| Crystal | Symmetry | System | Functional | Remark | Result |
|---|---|---|---|---|---|
| alpha-Tl | - | - | revPBE+D3(BJ) | without LO-TO splitting | highest optical phonon frequency at Γ 95 cm-1 |
| cubic Zn2 Zr1 | Fd$\bar{3}$m | same cell size and shape as ZrFe$_2$ | DFT (PBE) | - | N(E) within ~0.2 eV of E$_F$ 1.124 states/eV per atom |